## interstitial H near the interface of amorphous Al2O3 on SnO(001), in SnO, 0.0 Å from interface 1, +1 charge state attached to 1 O, -1 charge state attached to 1 Sn
r²SCAN+rVV10 results
remark: one site in one model; one charge is only metastable; includes a wider rearrangement of the stack; the H stays a proton, with its electrons on the stack's own atoms; the same calculation in HSE06 missed its lab check
transition level above valence band of SnO (+1/0): 0.48 eV
transition level above valence band of SnO (0/-1): -0.02 eV